hydroxylated m-HfO2(001) (7.6 bridging OH/nm²) after adsorption of 7.6 HCl/nm², removal of one surface atom as HfCl4(g), simulation cell with a 1.05 nm² cross-section parallel to the surface by rev-vdW-DF2//r²SCAN+rVV10 (remark: not checked against measurements; an upper bound) => removal energy (at the easiest site found, with any ligands taken from the surface) 3.48 eV
F-terminated TiN(111) (a full F monolayer on the sites of the next N layer), reaction F* + HfCl4 → Cl* + HfFCl3, surface cell area 0.93 nm², p = 10 Pa by transition-state theory on rev-vdW-DF2//r²SCAN+rVV10 (remark: this method missed its lab check on sticking probabilities) => Arrhenius activation energy of the reaction from the adsorbed state (250 °C) 1.14 eV, log10 of the rate constant of the reaction from the adsorbed state in s⁻¹ (250 °C) 0.8, log10 of the reverse rate constant in s⁻¹ (250 °C) -1.4, log10 of the reaction probability per collision (250 °C) -13.2
amorphous Al2O3 with 7.2 OH groups/nm², O atom (bonded to O and Al of the surface) of reacted atomic O (turned into HO2 (with OH from the slab, on Al)), θ = 0.90 nm⁻² by r²SCAN on r²SCAN+rVV10 geometries (remark: one small patch, and a learned potential made the glass; the surface is metastable, as it has a lower form; other products may be lower) => Bader charge of O (ground state) -0.77 e
reaction Mo(CH2CHCH2)Cp(CO)2(g) + 18 H2O(g) → Mo(s) + 10 CO2(g) + 23 H2(g) by rev-vdW-DF2 (remark: this method missed its lab check, putting depositions too far uphill) => electronic reaction energy 7.34 eV, reaction free energy with each gas at 1 bar (200 °C) -3.67 eV, reaction free energy with each gas at 1 bar (300 °C) -5.13 eV, reaction free energy with each gas at 1 bar (400 °C) -6.64 eV
diplatinum silicide in I4/mmm, Si_{Pt} by DFT (r2SCAN) => relaxation volume (216-site supercell) 0.7 Å³, distance from the defect atom to the nearest Si atom 2.54 Å, Bader charge of the Si defect atom 0.43 e
cadmium(II) selenide in F-43m, three-layer (111) twin lamella, both interfaces combined by LDA on r²SCAN geometries (remark: not checked against measurements) => fault energy 6.0 mJ/m²
Hf0.5Zr0.5O2 in the polar orthorhombic Pca2_1 phase, (111) film, +1% biaxial strain, Hf16Zr16O64 SQS cell, homogeneous polarization switching with polar and spacer layers interchanged by DFT-PBEsol (remark: not checked against measurements) => spontaneous polarization (half the charge switched along c) 52.1 μC/cm²
gas-phase reaction NH2F → NHF + H by r²SCAN-D4//PBE0-D3(BJ) (remark: not checked against measurements) => bond dissociation enthalpy at 298 K 356.9 kJ/mol